TaNbN (P3m1), W substituting for Ta, 1 in 9; GGA-PBEsol; density of electronic states g(E) within roughly 0.4 eV on either side of the Fermi level: 0.429 states/eV per atom
TiZrCN (P4/mmm), Pb substituting for Ti, 1 in 8; r²SCAN; density of electronic states g(E) within roughly 0.4 eV on either side of the Fermi level: 0.302 states/eV per atom
SnGe2 (P3m1, no. 156), boron-for-germanium substitution (next to 4 Ge), 1 out of 16; GGA-PBEsol; density of electronic states g(E) within roughly 0.4 eV on either side of the Fermi level: 0.132 states/eV per atom
TaC (P63mc, no. 186), neutral missing tantalum atom (site 1 of 2), 32-atom supercell; GGA-PBE; density of electronic states g(E) within roughly 0.4 eV on either side of the Fermi level: 0.388 states/eV per atom
CsCl-type NiAl; LAK; density of electronic states g(E) within roughly 0.4 eV on either side of the Fermi level: 0.440 states/eV per atom
Hf5ZrTiN7 (R3m, no. 160), bismuth-for-hafnium substitution (site 5 of 5), 6.67% Bi doping; GGA-PBE; density of electronic states g(E) within roughly 0.4 eV on either side of the Fermi level: 0.329 states/eV per atom
Ag5Pb2O6 (P-31m, no. 162), neutral silver-on-lead antisite defect, 26-atom supercell; GGA-PBE; density of electronic states g(E) within roughly 0.4 eV on either side of the Fermi level: 0.195 states/eV per atom
cubic Laves phase HfZn2; r2SCAN+SOC; density of electronic states g(E) within roughly 0.4 eV on either side of the Fermi level: 0.888 states/eV per atom